Calculated properties

Task: estimate the binary-encounter-Bethe (BEB) theory on G0W0 levels//ωB97X-D3(BJ) result for gaseous TeH(SiMe3) (name: hydrido(trimethylsilyl)tellurium) (remark: not checked against measurements).
Answer: electron collisional ionisation rate coefficient in a Maxwellian plasma with kT_e = 2 eV 1.1e-15 m³/s, electron collisional ionisation rate coefficient in a Maxwellian plasma with kT_e = 3 eV 6.7e-15 m³/s, electron collisional ionisation rate coefficient in a Maxwellian plasma with kT_e = 5 eV 3.6e-14 m³/s and electron collisional ionisation rate coefficient in a Maxwellian plasma with kT_e = 10 eV 1.6e-13 m³/s

Q: What does DD-r²SCAN give for Mg on Ge's site in α-quartz GeO2 (space group P3121) (net spin 4 μB at charge +2 and 3 μB at charge +1, in a metastable form at charge +2 and +1) (remark: the same atoms are lower as another defect)?
A: The ΔQ (+2/+1) is 3.24 amu^½ Å and the maximum displacement of any atom between the q = +2 and q = +1 geometries is 0.26 Å.

Task: estimate the PBE0-D3(BJ)//ωB97X-D3(BJ) result for the gas-phase formation of HfClF3 and SiCl3F from HfF4 and SiCl4 via ligand exchange (remark: not checked against measurements; part of the path wasn't followed, so the barrier may be higher).
Answer: singlet TS enthalpy at 298 K with respect to the isolated reactants 48.1 kJ/mol

Q: What does r²SCAN on HSE06 geometries give for Fe incorporated on the Ga sublattice adjacent to a Li interstitial in GaN (gallium nitride) (charge +1, spin 5/2, about Cs symmetry, nucleus: Ga with 4 N at 1.94 to 1.95 Å, 3.2 Å from the atom with the most spin, mean of 2 alike) (remark: the isotropic part lacks core polarization; in a test radical the isotropic part was over 25% off the all-electron value)?
A: The isotropic hf interaction constant a of ⁶⁹Ga is 7.42 MHz and the anisotropic part (A∥ − a_iso)/2 of the ⁶⁹Ga hyperfine interaction is 1.04 MHz.

Task: estimate the r²SCAN+rVV10 result for a vacuum-separated Hf0.5Zr0.5O2 (-111) slab containing 6 cation layers and constructed from the monoclinic structure (space group P21/c) (Hf and Zr in alternate planes, with 2 H2O taken up on each face per 44 Å² cell) (remark: not checked against measurements; sensitive to the arrangement of H).
Answer: average cation Bader charge in cation layer 1 (counted from the surface with the higher vacuum level) 2.66 e, average cation Bader charge in cation layer 2 (counted from the surface with the higher vacuum level) 2.67 e, average cation Bader charge in cation layer 3 (counted from the surface with the higher vacuum level) 2.67 e, average cation Bader charge in cation layer 4 (counted from the surface with the higher vacuum level) 2.67 e, average cation Bader charge in cation layer 5 (counted from the surface with the higher vacuum level) 2.67 e and average cation Bader charge in cation layer 6 (counted from the surface with the higher vacuum level) 2.66 e

Q: What does r²SCAN-D4//ωB97X-D3(BJ) give for the gas-phase protolysis Ti(N(CH3)2)2Cl2 + HI → Ti(N(CH3)2)2ClI + HCl (remark: the same calculation in ωB97M-V missed its lab check on activation energies)?
A: The Δ‡H at 298 K (singlet PES, referenced to separated reactants) is 26.3 kJ/mol.

Task: estimate the ωB97M-V/SMD//B3LYP-D4 result for the aqueous oxidation of the Si-Si bond of SiH(NH2)2-SiH3 (a cluster model of silicon-rich nitride) by HO2⁻ (3 further explicit waters, etchant at 1 mol/L, multistep oxidation) (remark: this method missed its lab check).
Answer: electronic energy of the entrance-channel complex relative to the separated-reactant asymptote -35.4 kJ/mol, ΔE_elec of TS1 (Si-O formation) vs. separated reactants -32.8 kJ/mol, electronic energy of the adduct intermediate relative to the separated reactants -60.8 kJ/mol, electronic energy of the second transition state relative to the separated reactants (Si-O forms, Si-Si breaks and O-O breaks) -33.6 kJ/mol and electronic energy of the post-reactive complex measured from the reactants at infinite separation -634.1 kJ/mol

Task: estimate the r²SCAN on HSE06 geometries result for Cl incorporated on the O sublattice adjacent to Ga incorporated on the Zr sublattice in monoclinic zirconium dioxide (charge +1, spin 1/2, on the O site with 3 Zr at a mean 2.09 Å, about C1 symmetry, nucleus: Zr with 7 O at 2.06 to 2.37 Å, 2.11 Å from the atom with the most spin) (remark: this charge is never the stable one; the isotropic part lacks core polarization; in a test radical the isotropic part was over 25% off the all-electron value).
Answer: anisotropic component (A∥ − A_iso)/2 of the ⁹¹Zr hyperfine tensor 0.42 MHz

Task: estimate the PBEsol result for a zirconium adatom on rhenium (0001) (remark: the same calculation in r2SCAN+rVV10 missed its lab check on metal adatoms).
Answer: ΔE_ads from the free atom (negative = exothermic) -7.145 eV

Q: What does harmonic transition-state theory on RPBE//rev-vdW-DF2 give for the decomposition of N(CH3)2* into CH3NCH2* and H* over Ni/Si-terminated NiSi(010) (lattice constants ordered b < a < c) (remark: the barrier may be too low, as DFT didn't follow the whole path)?
A: The log10 of the forward rate constant in s⁻¹ at 200 °C is 7.2, the log10 of the forward rate constant in s⁻¹ at 300 °C is 8.2, the log10 of the forward rate constant in s⁻¹ at 400 °C is 9.0 and the base-10 logarithm of the per-site reverse rate constant in s⁻¹ at 300 °C and unit coverages is 3.4.

Task: estimate the LDA on r²SCAN+rVV10 geometries result for an MFM capacitor at V = 0 (film: Pca21 Hf0.5Zr0.5O2 (001), both electrodes: W (110)) (8 cation planes thick, ordered alloy, bcc W strained to fit the film, abrupt single-domain model, polarization counted from cubic fluorite, with Nb in place of all the outermost cations and 1/2 O added for each outermost cation at its top interface) (remark: not checked against measurements; such voltages were far off in lab checks, mostly with the wrong sign).
Answer: Vbi at D = 0 (top electron barrier minus bottom) -0.05 V

Q: What does r²SCAN give for bulk GaAs (F-43m) in which 3.12% of the gallium sites are occupied by manganese (impurity density 6.9×10²⁰ cm⁻³) (periodic array of neutral dopants, at the undoped r2SCAN lattice, site symmetry -43m, no spin-orbit coupling) (remark: not checked against measurements)?
A: The energy of the L-point electron valley measured from the conduction-band edge, without doping is 0.409 eV and the change from undoped to doped in the band-edge-referenced energy of the L conduction valley is -0.002 eV.

Task: estimate the rev-vdW-DF2 result for HfF4 on the Hf/N-terminated (100) surface of HfN.
Answer: closest Hf(ads)–N(surf) contact 2.30 Å, shortest Hf_ads–Hf_surf distance 3.12 Å, closest F(ads)–Hf(surf) contact 2.13 Å and maximum Hf–F bond distance in the adsorbate 2.16 Å

Q: What does r²SCAN + one-dimensional multiphonon theory with HSE06 coupling give for N incorporated on the O sublattice adjacent to a F interstitial in α-quartz silica (space group P3221, No. 154) (net spin 1 μB at charge +1 and 0 μB at charge 0) (remark: from an extrapolated curve; such values missed their lab check badly, and real capture can be far faster)?
A: The direct NMP hole capture cross section, 300 K, charge state 0 is 6.7e-16 cm².

Q: What does r²SCAN ΔSCF on r²SCAN+rVV10 geometries give for a surface Ga atom (bonded to 4 O; 0.7 Å below the adsorbate-free surface's top heavy atom) beside reacted H2S (split into SH (on Ga) and H (on O)) on bare β-Ga2O3(010) (coverage 0.73 per nm²) (remark: its lab check passed, but had no case like this; the surface is metastable, as it has a lower form; other products may be lower)?
A: The Ga 2p3/2 binding energy shift relative to the substrate peak is 0.99 eV, the Ga 2p3/2 CLS in the initial-state approximation, relative to the substrate peak is 0.99 eV and the final-state term of ΔEB(Ga 2p3/2) relative to the substrate peak is 0.00 eV.

Q: What does transition-state theory on r²SCAN+rVV10 give for the reaction O-H* + MgCp2 → O-Mg(C5H5)* + CpH (first ligand exchange) on wurtzite ZnO(10-10), hydroxylated with 3.0 nm⁻² terminal OH, 3.0 nm⁻² bridging OH and 3.0 nm⁻² H2O (1.34 nm² cell) (remark: this method missed its lab check on barriers; a higher saddle may lie on the way; other bonds change too)?
A: The log10 of the surface reaction rate constant in s⁻¹, starting from the adsorbed state, at 100 °C is 8.0, the log10 of the surface reaction rate constant in s⁻¹, starting from the adsorbed state, at 200 °C is 9.1, the log10 of the surface reaction rate constant in s⁻¹, starting from the adsorbed state, at 300 °C is 9.8 and the log10 of the surface reaction rate constant in s⁻¹, starting from the adsorbed state, at 400 °C is 10.3.

Task: estimate the HSE06+D3(BJ) result for W_Hf near the a-HfO2/monolayer WSe2 interface (1.8 Å into the amorphous HfO2 from interface 1, at a site bonded to 5 O) (remark: one site in one model).
Answer: total spin moment in charge state -2 0.00 Bohr magnetons, minimum bond length at the W atom (W–O bond), charge state -2 1.806 Å and Q(W) from IAO analysis, charge state -2 1.00 e

Q: What does r²SCAN+rVV10 with HSE06 band edges give for B incorporated on the Se sublattice in orthorhombic antimony triselenide (space group Pnma, No. 62) (on the 4c site with 5 Sb neighbours at a mean 3.00 Å, in the growth that favours it most, with chemical potentials relative to the elements of -0.08 eV for B and -0.48 eV for Se) (remark: a lower state may be missing; not checked against measurements)?
A: The defect formation energy at the valence band maximum (q = -1) is 3.38 eV.

Q: What does HSE06 ΔSCF on r²SCAN+rVV10 geometries give for a C atom (in C3H7AlO; bonded to H, O and 2 C) of the adsorbed product of the step O-H* + O-AlMe(OiPr)* → (O)2Al(OiPr)* + CH4 (earlier: AlMe2(OiPr) monomer binds at O-H and loses Me as CH4) on hydroxylated monoclinic HfO2(-111), with 2.3 terminal OH and 2.3 bridging OH per nm² (coverage 0.76 per nm²) (remark: its lab check passed, but had no case like this; the product may have lower forms)?
A: The EB(C 1s) (adsorbate-free surface E_vac = 0, calibrated to one experimental line) is 291.55 eV.

Task: estimate the r²SCAN+rVV10 result for Hf(NMe2)4 adsorbed on β-Si3N4(10-10) with 4.5 NH2 and 4.5 NH per nm² (coverage 0.76 per nm², intact).
Answer: shortest bond length between an Hf atom of the adsorbate and an N atom of the surface 2.40 Å, largest adsorption-induced change in Hf-N bond length 0.144 Å and largest adsorption-induced change in C-H bond length 0.012 Å

Task: estimate the r²SCAN+rVV10 result for the reaction SiH2Cl* → SiHCl* + H* (decomposition of an adsorbed fragment; the group's H moves to a surface Ge atom that is two bonds from its site, and its Si atom bonds to a surface Ge atom that is two bonds from its site) at the two atoms of one dimer (Ge-SiH2Cl and Sn-Cl) on otherwise clean germanium (001)-(2×1) surface (2.56 nm² cell) (remark: a state with two lone dangling bonds may have a lower, spin-polarized form; the reference surface relaxed to a lower form).
Answer: interatomic distance of the newly created H-Ge bond in the reaction product 1.54 Å and interatomic distance of the newly created Si-Ge bond in the reaction product 2.45 Å

Task: estimate the RPBE ΔSCF on r²SCAN+rVV10 geometries result for a surface Mo atom (bonded to H and 10 Mo, and to C of the adsorbate; 0.1 Å above the adsorbate-free surface's top heavy atom) beside intact adsorbed AlHMe2 on bare Mo(110) (coverage 0.89 per nm²) (remark: its lab check passed, but had no case like this; partly dissociated, with a bond stretched by over 18%; at best metastable, as a reacted form is lower).
Answer: Mo 3d5/2 binding energy (referenced to the Fermi level, calibrated to one measured line) 227.76 eV and Mo 3d5/2 binding energy shift relative to the substrate peak -0.14 eV

Task: estimate the RPBE//r²SCAN+rVV10 result for the reaction HI(g) → I(surface) + 1/2 H2(g) on I-covered Si(100) at 13.5 I atoms/nm², starting from the clean p(2×2) buckled-dimer surface (1.18 nm² cell) (remark: r2SCAN+rVV10 missed its lab check on metals; a rebuilt layer, which a real surface needn't reach).
Answer: mean energy change of the reaction on going from zero to this coverage -0.44 eV

Q: What does HSE06 on r²SCAN+rVV10 geometries give for wz-GaN:Sr,Hf with 4.17% Sr and 4.17% Hf as percentages of all cation sites (stress-free, one quasi-random Ga44Sr2Hf2N48 cell, uniform polarization reversal through the layered hexagonal structure) (remark: not checked against measurements)?
A: The energy barrier for polarization reversal is 431.5 meV per formula unit.